First-principles data

Within PBEsol, the (011̄8) face of cobalt beryllium silicide Co₇BeSi₃ in R3m is found to have a surface energy of 2.43 J/m².